crystal & case & functional & remark & result \\
\hline
the reaction Al(CH3CH(CH2)CH3)2(CH3O)* → Al(CH3CH(CH2)CH3)(CH3O)* + CH3CH(CH2)CH3* on Al-terminated D023-ZrAl3(110) & - & harmonic transition-state theory on r2SCAN+rVV10//rev-vdW-DF2 & the same calculation in rev-vdW-DF2 missed its lab check on barriers; no saddle, as the path falls straight to the products & log10 of the forward rate constant in s⁻¹ (200 °C) 12.9; log10 of the forward rate constant in s⁻¹ (300 °C) 12.9; log10 of the forward rate constant in s⁻¹ (400 °C) 12.9; log10 of the backward rate constant in s⁻¹ (300 °C, per site at unit coverages) 10.5; log10 of the reaction probability per collision from the gas (300 °C) 0.0 \\
CHCF₂(a) → CCF₂(a) + H(a) on the Rh(100) facet & - & harmonic transition-state theory on rev-vdW-DF2 & this method missed its lab check on barriers & log10 of the forward rate constant in s⁻¹ (200 °C) 10.8; log10 of the forward rate constant in s⁻¹ (300 °C) 11.3; log10 of the forward rate constant in s⁻¹ (400 °C) 11.6; log10 of the backward rate constant in s⁻¹ (300 °C, per site at unit coverages) 5.9 \\
CH₃C(CH₂)NCH₂* dissociation to CH₃C(CH₂)NCH* and H* on NiSi(010) with mixed Ni/Si termination (indexed with b < a < c) & - & harmonic transition-state theory on optB88-vdW//rev-vdW-DF2 & the same calculation in rev-vdW-DF2 missed its lab check on barriers & log10 of the forward rate constant in s⁻¹ (200 °C) -2.0; log10 of the forward rate constant in s⁻¹ (300 °C) 0.6; log10 of the forward rate constant in s⁻¹ (400 °C) 2.5; log10 of the backward rate constant in s⁻¹ (300 °C, per site at unit coverages) 5.0; log10 of the reaction probability per collision from the gas (300 °C) 0.0 \\
HCOOH* → HCOO* + H* on Mo(321) precovered with 3.0 (CH₃)₃CN/nm² & supercell area of 1.67 nm² & harmonic transition-state theory on rev-vdW-DF2 & this method missed its lab check on clean surfaces' barriers; the layer rearranges into a lower form than its reference; the layer has a lower arrangement that the search missed; counts from the reactant's rearranged layer; the search may have missed a lower arrangement of the layer & log10 of the forward rate constant in s⁻¹ (200 °C) 10.6; log10 of the forward rate constant in s⁻¹ (300 °C) 11.0; log10 of the forward rate constant in s⁻¹ (400 °C) 11.4 \\
Si₃H₈* + I* → SiH₃SiH₂SiH₂* + HI* on the Si-terminated (101̄1) surface of hexagonal MoSi₂ & - & harmonic transition-state theory on RPBE//rev-vdW-DF2 & the surface itself rearranges; the barrier may be too low, as DFT didn't follow the whole path & log10 of the forward rate constant in s⁻¹ (200 °C, per site at unit coverages) -4.3; log10 of the forward rate constant in s⁻¹ (300 °C, per site at unit coverages) -1.6; log10 of the forward rate constant in s⁻¹ (400 °C, per site at unit coverages) 0.3 \\
the reaction Ni(acac)2* → Ni(acac)* + acac* on Al/Ni-terminated NiAl(110) precovered with 1.8 CH3CH(CH2)CH3 per nm² & 1.64 nm² cell, acac: acetylacetonate & harmonic transition-state theory on RPBE//rev-vdW-DF2 & the barrier may be far too high, as the top wasn't joined to the reactant; no saddle, as the path falls straight to the products; may be too fast, as any rise to the separated fragments isn't counted; the reactant is unbound in this method, so this means little & log10 of the forward rate constant in s⁻¹ (200 °C) 5.0; log10 of the forward rate constant in s⁻¹ (300 °C) 6.3; log10 of the forward rate constant in s⁻¹ (400 °C) 7.2 \\
reaction Ir(MeCp)(cod)* → Ir(MeCp)* + cod* on Ir(100) & cod: 1,5-cyclooctadiene & harmonic transition-state theory on rev-vdW-DF2 & this method missed its lab check on barriers; the path may rise further; only an estimate, as no saddle converged & log10 of the forward rate constant in s⁻¹ (200 °C) -2.1; log10 of the forward rate constant in s⁻¹ (300 °C) 0.6; log10 of the forward rate constant in s⁻¹ (400 °C) 2.5; log10 of the backward rate constant in s⁻¹ (300 °C, per site at unit coverages) -30.5; log10 of the reaction probability per collision from the gas (300 °C) -2.6 \\
reaction Al(iPr-amd)(CH3)2* → Al(iPr-amd)(CH3)* + CH3* on Al/Cu-terminated θ-CuAl2(101) & iPr-amd: N,N'-diisopropylacetamidinate & harmonic transition-state theory on RPBE//rev-vdW-DF2 & an earlier saddle may be higher; no saddle was found on the path; the reactant is unbound in this method, so this means little & log10 of the forward rate constant in s⁻¹ (200 °C) 11.6; log10 of the forward rate constant in s⁻¹ (300 °C) 11.9; log10 of the forward rate constant in s⁻¹ (400 °C) 12.2 \\